Formula	Space group	Theory	E_form [eV per atom]
tetragonal V₃Pd₁₂Al	P4/mmm	DFT (r2SCAN)	-0.37